First-principles data

compound; symmetry; case; theory; remark; ΔEf [eV]
trigonal Ti5NbAl2C4; P3m1; V_Nb⁰, vs. pure elements, 48 atoms/cell; r2SCAN+SOC; doubtful: it includes the strain energy of another functional's geometry; 4.86
orthorhombic RuNiGaAl; Pmmm; V_Ga⁰, vs. pure elements, 32 atoms/cell; HSE06; doubtful: it includes the strain energy of another functional's geometry; 2.47